{"compound": "orthorhombic ZrNiSi3", "space_group": "No. 65", "method": "MACE-MPA-0 (machine-learned potential)", "E_form [eV/atom]": -0.62}